Calculated properties

[DFT (r2SCAN)] Ir3Ge4 in C2/m, (11-1) surface: work function = 4.72 eV
[r2SCAN+rVV10] Sn5Te7 in C2/m, (20-3) surface: work function = 4.99 eV
[DFT (r2SCAN)] Sc4Te2Se3 in C2/m, no. 12, (001)-oriented surface: work function = 4.37 eV
[r2SCAN+rVV10] Ag3BiTe4 in C2/m, (001) surface: work function = 4.34 eV
[DFT (r2SCAN)] Co3Pd in P6_3/mmc, no. 194, (20-21)-oriented surface: work function = 4.68 eV
[DFT (r2SCAN)] UHf4C5 in R-3m, no. 166, (10-17)-oriented surface: work function = 3.49 eV
[DFT (r2SCAN)] LaIn4 in Imma, no. 74, (001)-oriented surface: work function = 4.00 eV
[DFT (r2SCAN)] V2GaN in P63/mmc, (10-13) surface: work function = 4.17 eV
[r2SCAN+rVV10] TiSeI in P2_1/m, no. 11, (001)-oriented surface: work function = 5.03 eV
[DFT (r2SCAN)] La2Rh4In3 in Cmce, (021) surface: work function = 3.21 eV
[r2SCAN+rVV10] YScAl in Cmcm, (110) surface: work function = 3.67 eV
[DFT (r2SCAN)] V6MnSi in Pm-3, no. 200, (201)-oriented surface: work function = 4.40 eV